Simulation summary

When W₂MoSi₆ (#21) (+1.6% biaxial strain in the (100) plane) is calculated with MACE-MPA-0 (machine-learned potential), the strain energy is 13.12 meV per atom and the ⟨σ_∥⟩ (tension positive) is 9.416 GPa.

We ran revPBE+D3 on SnGeO4 (I41md) (+3% biaxial strain in the (001) plane, other dimensions held) and found that its strain energy is 18.85 meV per atom and its ⟨σ_∥⟩ (tension positive) is 7.966 GPa.